Calculations on Al2Mn3Si3O12 garnet with r2SCAN+U (remark: the magnetic order is undecided) yield a net magnetization of 0.0 Bohr magnetons per atom.
With hybrid DFT (HSE06), we obtain for FeZnYBaO5 in P4mm, No. 99 a net magnetization of 0.0 Bohr magnetons per atom.
With rev-vdW-DF2, we obtain for Mo2Te3 in C2/m, No. 12 a net magnetization of 0.0 Bohr magnetons per atom.
With r2SCAN+rVV10, we obtain for Na3CuTe2 in I4132 a net magnetization of 0.0 Bohr magnetons per atom.